DFT results

1. gas-phase abstraction Ir(Me-amd)(CO)₂ + H → Ir(CH₃NC(CH₂)NCH₃)(CO)₂ + H₂, Me-amd: N,N'-dimethylacetamidinate: transition-state theory with Eckart tunneling on PW6B95-D3(BJ)//ωB97X-D3(BJ) (remark: not checked against measurements; the pair may be trapped as a complex) log10 of the rate constant in cm³ molecule⁻¹ s⁻¹ (100 °C, high-pressure limit) -14.1, log10 of the rate constant in cm³ molecule⁻¹ s⁻¹ (200 °C, high-pressure limit) -13.5, log10 of the rate constant in cm³ molecule⁻¹ s⁻¹ (300 °C, high-pressure limit) -13.1, log10 of the rate constant in cm³ molecule⁻¹ s⁻¹ (400 °C, high-pressure limit) -12.7
2. AlSb, Ge atom occupying an Al lattice site (Ge_Al), 1E20 defects/cm3 of charge -1, Ge shifted off its lattice site (interstitial-like, adjacent vacancy), phonon scattering by carriers not included: r2SCAN + T-matrix and Boltzmann transport (remark: this method missed its lab check on dopants that give free carriers; the defect's scattering is probably a little low) mean phonon-defect scattering rate (0.5 THz) 0.16 ns⁻¹, mean phonon-defect scattering rate (1 THz) 5.2 ns⁻¹, mean phonon-defect scattering rate (1.5 THz) 110 ns⁻¹, mean phonon-defect scattering rate (2 THz) 93 ns⁻¹, mean phonon-defect scattering rate (3 THz) 71 ns⁻¹
3. amorphous SiO_x (x = 1.5) in a supercell of composition Si₄₄O₆₆, reaction Si-O + H2 → Si-H + H-O of one molecule with one Si-O bond, single 1.66 Å Si-O bond singled out for a low TS, attacked Si center bearing 3 O and 1 Si, outgoing O attached to 2 Si with its other bond 121° from the one that breaks: r2SCAN+rVV10 (remark: not checked against measurements; the glass is a bond-switching model) energy of the molecule beside the bond before it reacts (relative to the free gas and the empty glass) -0.07 eV
4. CoSi₂ (Fm-3m), defect pair of a vanadium interstitial and a Co-site vacancy, in a hole beside the vacant site: DFT (PBEsol) (remark: not checked against measurements) formation energy relative to that of V on Co's site -1.44 eV, formation energy relative to that of V's most stable site (extreme Co-rich limit, where a native defect costs no energy) 1.34 eV, formation energy relative to that of V's most stable site (extreme Si-rich limit, where a native defect costs no energy) 0.49 eV, formation energy relative to that of V's most stable site (chemical potentials midway between their two extremes) 0.91 eV
5. (100)-oriented orthorhombic Hf₀.₅Zr₀.₅O₂ on amorphous SiO₂, O atom (bonded to 2 Si at 1.62 to 1.64 Å with an angle of 114°; 2.5 Å from the defect's centre; 4.4 Å into the amorphous SiO2 from the interface) at an O vacancy (charge 0; 5.7 Å into the amorphous SiO2 from the interface) in a stack: r2SCAN ΔSCF on HSE06 geometries (remark: atoms' shifts narrowly missed their lab check; one small model of the interface; the alloy is an ordered stand-in; includes this model's interface dipole) core-level O 1s binding-energy shift (relative to the mean line inside the orthorhombic Hf0.5Zr0.5O2 without the defect) 1.35 eV
6. ferroelectric orthorhombic HfO₂, defect pair of a Sr atom occupying a Hf lattice site and a Ta atom occupying a Hf lattice site (Sr_Hf–Ta_Hf), charge -2, spin 1/2, about C1 symmetry, nucleus: Hf with 7 O at 2.04 to 2.26 Å, 3.46 Å from the atom with the most spin: HSE06 hybrid DFT (remark: hardly checked against measurements for such a metal; the electron may be partly the host's own; the isotropic part lacks core polarization) isotropic ¹⁷⁷Hf hyperfine coupling a 10.4 MHz, axial ¹⁷⁷Hf hyperfine coupling b (A∥ = a + 2b) 0.36 MHz
7. anatase (TiO₂), N atom occupying an O lattice site (N_O), total magnetization (μB): 1 for q = 0, 0 for q = -1: HISS + one-dimensional multiphonon theory with HSE06 coupling (remark: one charge is never the lowest (negative U); the host also self-traps holes; from an extrapolated curve; other routes probably dominate; such values missed their lab check badly, and real capture can be far faster) direct multiphonon capture cross-section at 300 K (hole capture at charge -1) 1.7e-16 cm²
8. a-InGaZnO₄ (6.9 OH/nm²), reaction OH* + H2O2 → OOH* + H2O (surface group's replacement), in-plane supercell area of 1.16 nm²: RPBE//r2SCAN+rVV10 (remark: not checked against measurements; a higher saddle may lie on the way; one patch of a glass that a learned potential made) activation barrier (from the adsorbed state) 0.47 eV, transition-state energy (relative to the separated reactants) 0.40 eV, reverse barrier (from the adsorbed products) 0.36 eV, overall barrier (largest rise from any state to a later one, desorption included) 0.47 eV
9. O-vacancy–H complex, i.e. one H sitting in V_O, in a-In₂O₃ (150 atoms per supercell), mean value over the sites: HISS (remark: a learned potential made the glass; not checked against measurements; in r2SCAN it would probably ionise first at most sites) lowest single-hop barrier (charge +1, H moves among the metals) 1.46 eV
10. Zn_Si near the a-SiO₂/a-InGaZnO₄ interface, z = 1.1 Å into a-SiO₂ (z = 0 at interface 1), bonding neighbors: 4 O: HSE06 hybrid DFT (remark: one site in one model; involves a charge at which the stack's own anions bond to each other; not converged with the cell's size; this method missed its lab check; includes rebonding) mass-weighted displacement ΔQ between the charge states (+2/+1) 11.8 amu^½ Å
11. gaseous As(iPr)3, name: triisopropylarsine: PBE0-D3(BJ)//ωB97X-D3(BJ) vertical ionization energy 7.81 eV, adiabatic ionization energy 7.21 eV
12. Sr₅Ti₄O₁₃ in the Ruddlesden-Popper structure with lanthanum on strontium sites and aluminum on titanium sites (1 La and 1 Al in 2 formula units), lowest-energy arrangement among those sampled, no residual stress, space group P1, a ≤ b on the ideal RP lattice, single domain, 0 K, constant-strain conditions: DFT (PBEsol) (remark: the same calculation in r2SCAN+rVV10 missed its lab check; functionals disagree on whether it's polar; seems to include a switch that may be irreversible; the cell is polar, so this may be a frozen ferroelectric's response) permittivity between fields of ±1 MV/cm (along b) 135, polarization induced by 1 MV/cm (along b, in the stiffer sense) 9.49 μC/cm², energy density stored at 1 MV/cm (along b, in the stiffer sense) 4.02 J/cm³, polarization induced by 1 MV/cm (along b, in the softer sense) 14.31 μC/cm², energy density stored at 1 MV/cm (along b, in the softer sense) 4.07 J/cm³
13. a-InGaO (In:Ga = 1:5), O atom (neighbours Ga at 1.90 Å (which has 4 O), Ga at 1.90 Å (3 O), Ga at 1.97 Å (5 O); 2.42 Å from the defect) at an O vacancy holding one H (charge -1; as H on metal; the missing O was bonded to 3 Ga; nearest metals Ga at 1.7 Å, Ga at 1.8 Å, Ga at 2.2 Å, In at 3.2 Å and Ga at 3.4 Å): r2SCAN meta-GGA (remark: not checked against measurements; a learned potential made the glass; metals trap two of the electrons, and in HSE06 such forms are almost never as stable as charge +1; without the cell's charged background, about 0.2 eV higher per unit of positive charge; with the core hole its sign may differ) initial-state O 1s binding-energy shift (relative to its element's mean in the defect-free film) 0.53 eV, initial-state O 1s binding-energy shift (relative to the same atom without the defect) 1.32 eV
14. freestanding Hf₀.₅Zr₀.₅O₂ membrane with (101) faces and 6 cation layers, derived from the tetragonal P42/nmc polymorph, indexing cell 3.6 × 3.6 × 5.2 Å, Hf–Zr alternating-plane order, bare faces, 1 Ca-for-Hf and 1 O vacancy per 45 Å² cell, dopants in the second cation layer from the surface: LDA on r2SCAN+rVV10 geometries (remark: the same calculation in r2SCAN+rVV10 missed its lab check; the doped film is only metastable; the doped film is only metastable with the dopants in the middle; includes a rearrangement of a face with the dopants in the middle) segregation energy from the film's middle (negative if favorable) -0.878 eV per Ca
15. otherwise clean Si(001)-(2×1) surface whose top layer is Ge, reaction SbH* → Sb* + H* (decomposition of an adsorbed fragment; the group's H moves to a surface Ge atom that is bonded to its site) bridging neighbouring atoms of two dimers in one row (Ge and Ge), in-plane supercell area of 2.36 nm²: RPBE//r2SCAN+rVV10 (remark: not checked against measurements) reaction energy (to the product, at the best site found) -0.87 eV
16. monoclinic (P21/c) Hf0.5Zr0.5O2 with Al on 6.25% of the cation sites, Ti on 3.12% of the cation sites and compensating vacancies on 1.56% of the O sites, stress-free, one quasi-random Zr15Hf14Al2TiO63 cell: DFT-LDA (remark: not checked against measurements) mean optical permittivity 5.08
17. Hf at the coincidence interface between Ru(0001) and β-Si₃N₄(0001), area per solute 1.58 nm², supercell with 25:3 surface cells, rotation angle 30°, in-plane strains in Si₃N₄ of 2.6% and 2.6%: RPBE (remark: the same calculation in r2SCAN missed its lab check; an idealized interface, with no sites tried inside the Si3N4; the fracture surfaces are metastable; includes a transfer of charge that parted faces wouldn't have) Rice-Wang change in the work of separation per solute atom (negative if embrittling) (solute on the Si3N4 fracture surface) 0.15 eV
18. InMe3 adsorbed on β-Si3N4(0001) with 6.0 Cl and 6.0 NH per nm², undissociated, 0.67 molecules/nm²: rev-vdW-DF2//r2SCAN+rVV10 (remark: not checked against measurements; at best metastable, as a reacted form is lower in r2SCAN+rVV10) adsorption energy (negative if bound) -0.37 eV
19. HfZrO4 (Pc), vacancy of O next to a vacancy of O, on the O site with 2 Hf + 2 Zr neighbours at a mean 2.19 Å and the O site with 2 Hf + 2 Zr neighbours at a mean 2.19 Å, net spin 0 μB at charge 0 and 1 μB at charge -1, in a metastable form at charge 0: DD-r2SCAN (remark: one charge is never the lowest (negative U); the host also self-traps holes; such values missed their lab check) emission width at 0 K (hole capture at charge -1) 0.46 eV
20. rock salt Al0.75Sc0.25N with C on 4.17% of the anion sites and O on 4.17% of the anion sites, fully relaxed, single Al₃₆Sc₁₂C₂N₄₄O₂ SQS: r2SCAN meta-GGA (remark: not checked against measurements) lattice constant a 4.185 Å
21. adsorbate-free wurtzite-structure ZnO(10-10), ordered monolayer of the amine C4H11N (R-NH2 → RNH2*, R = butyl), areal density 3.98 nm⁻², 2-molecule supercell: rev-vdW-DF2 (remark: this kind of calculation missed its lab check; such tilts were far too large) mean tilt of the tails from the surface normal 56 degrees
22. splitting of surface-bound Al(CH₃)₂Cl into surface-bound Al(CH₃)₂ and Cl on the Al/Rh-terminated (110) face of RhAl already carrying 11.9 adsorbed fluorine atoms per square nanometer, in-plane cell area 1.01 nm²: rev-vdW-DF2 (remark: the layer has a lower arrangement that the search missed; the surface itself rearranges; may include a further rebuilding of the surface) Al-Cl distance in the transition state (breaking bond) 2.82 Å, magnitude of the transition state's imaginary frequency (rigid slab) 94 cm-1, net Bader charge on the adsorbate in the transition state 0.33 e, zero-point correction to the forward barrier -0.04 eV
23. P solute at the Σ9 (114)[1-10] STGB in fcc Rh, substitutional solute on the Rh site, 3.26 atoms nm⁻²: r2SCAN + Landauer transport (remark: this method missed its lab check on pure metals' clean boundaries; the solute changed the boundary's structure; may not be converged) specific resistance added to the clean boundary's 0.142 fΩ m², specific resistance 0.552 fΩ m², mean electron reflection probability 56.6 %, Landauer conductance per area 1.026 ×10¹⁵ S/m²
24. GaAlAs2 (P-4m2) with Te on 1.56% of the As sites (3.4×10²⁰ cm⁻³), ordered alloy, periodic array of neutral dopants, at the undoped r2SCAN lattice, no spin-orbit coupling: r2SCAN meta-GGA (remark: not checked against measurements) energy of the conduction valley at Γ relative to the band edge (undoped host) 0.074 eV, change on doping in the energy of the conduction valley at Γ relative to the band edge 0.003 eV, energy of the conduction valley at 0.94 of the way from Γ to M relative to the band edge (undoped host) 0.304 eV, change on doping in the energy of the conduction valley at 0.94 of the way from Γ to M relative to the band edge -0.011 eV
25. silicon vacancy (V_Si) in the vicinity of the Si(001)-Si₄O₅N₂ interface, 1.0 Å into Si from interface 1, site bonded to 1 O and 3 Si: TASK (remark: one site in one model; the same calculation in HSE06 missed its lab check) transition level above valence band of Si (+1/0) 0.18 eV
26. a-InZnO (In:Zn = 1:2), O atom (bonded to 1 In and 3 Zn; 3.11 Å from the defect) at an O vacancy holding one H (charge +1; as H on metal; the missing O was bonded to 3 Zn; nearest metals Zn at 1.7 Å, Zn at 1.8 Å, Zn at 2.7 Å, Zn at 2.9 Å and Zn at 3.2 Å): HSE06 on r2SCAN geometries (remark: such values missed their lab check; a learned potential made the glass) quadrupole coupling C_Q of ¹⁷O 1.37 MHz
27. the reactant complex of the gas-phase abstraction MoCl4 + GeH3 → MoCl3 + GeH3Cl, quartet: ωB97X-D3(BJ) entropy at 298 K and 1 bar relative to the separated reactants -149.7 J/(mol K), Mo-Ge distance (additional bond between the two reactants) 2.78 Å, Mo-Ge Mayer bond order (additional bond between the two reactants) 0.47, total Hirshfeld charge on the first reactant's atoms -0.12 e, net spin population on the first reactant's atoms 2.49
28. exchange reaction MoO₂I₂(g) + Al(C₂H₅)₃(g) → MoO₂(C₂H₅)I(g) + Al(C₂H₅)₂I(g): transition-state theory with Eckart tunneling on PBE0-D3(BJ)//ωB97X-D3(BJ) (remark: not checked against measurements; overstated, as the saddle lies below the reactants) log10 of the rate constant in cm³ molecule⁻¹ s⁻¹ (100 °C, high-pressure limit) -10.8, log10 of the rate constant in cm³ molecule⁻¹ s⁻¹ (200 °C, high-pressure limit) -12.0, log10 of the rate constant in cm³ molecule⁻¹ s⁻¹ (300 °C, high-pressure limit) -12.8, log10 of the rate constant in cm³ molecule⁻¹ s⁻¹ (400 °C, high-pressure limit) -13.3
29. bond-breaking step that turns adsorbed Hf(NH₂)F into adsorbed Hf(NH₂) plus fluorine adatom on Hf/N-terminated HfN(100): rev-vdW-DF2 Hf-F distance in the transition state (breaking bond) 3.52 Å, magnitude of the transition state's imaginary frequency (rigid slab) 112 cm-1, net Bader charge on the adsorbate in the transition state -0.71 e, zero-point correction to the forward barrier -0.02 eV
30. previously adsorbate-free (110) face of rutile-structure SnO₂ loaded with 1.6 HBr per square nanometer, removal of one surface atom as H2O(g), surface area of 1.29 nm² per cell: RPBE//r2SCAN+rVV10 (remark: not checked against measurements; an upper bound; sensitive to the slab's thickness) removal energy (at the easiest site found, with any ligands taken from the surface) 3.84 eV
31. surface-hydroxylated m-ZrO₂(-111) (4.5 OH_br/nm²), surface Zr atom (bonded to 6 O, and to O of the adsorbate; 1.2 Å below the adsorbate-free surface's top heavy atom) beside the adsorbed product of the step (O)2Zr(NEtMe)2* + H2O → (O)2Zr(NEtMe)(OH)* + HNEtMe (earlier: Zr(NEtMe)4 binds at O-H and loses NEtMe as HNEtMe, then the grafted group loses NEtMe as HNEtMe to another O-H), adsorbed at an areal density of 0.75/nm²: r2SCAN+rVV10 (remark: the product may have lower forms) shortest bond length Zr-O 2.08 Å, longest bond length Zr-O 2.29 Å, bond length Zr-O (to the adsorbate) 2.21 Å
32. the reaction ScBr3* + Al* → ScBr2* + AlBr* on Al/Sc-terminated Al3Sc(111) precovered with 16.4 Al per nm², 1.16 nm² cell: rev-vdW-DF2 (remark: this method missed its lab check on clean surfaces' barriers; the surface itself rearranges; the layer rearranges into a lower form than its reference; an adsorbed state may be short-lived) activation barrier from the separately adsorbed reactants 0.59 eV